Calculated properties

compound; space group; theory; CIE L*; a* value; CIELAB yellow-blue coordinate b*; C* (CIELAB color)
CaRhGa2; Cmcm; DFT (r2SCAN); 79; 6; 9; 11
intermetallic Ni2IrZn8; Cmmm, no. 65; DFT (r2SCAN); 80; 3; 9; 10